formula & symmetry & method & bulk modulus [GPa] \\
\hline
Se$_{3}$S$_{5}$ & P1 & r²SCAN+D3(BJ) & 14 \\
Ru2Co2NiAl5 & R-3m & DFT (PBEsol) & 200 \\
PtCoGe & P3m1 & SevenNet-l3i5 (machine-learned potential) & 168 \\
WCr$_{3}$V$_{8}$ & C2/m & SevenNet-l3i5 (machine-learned potential) & 204 \\